tetragonal K2Na4Be2O5 [P42/mnm, tetragonal]
functional: r²SCAN
distance to the next valence band: 0.00 eV

monoclinic Ba2Ag5BiS6 [C2/m, monoclinic]
functional: r2SCAN shifted to the HSE06 gap
refractive index at 589 nm (at 26° from a): 2.89
refractive index at 589 nm (along b): 2.93
refractive index at 589 nm (at 31° from c): 3.21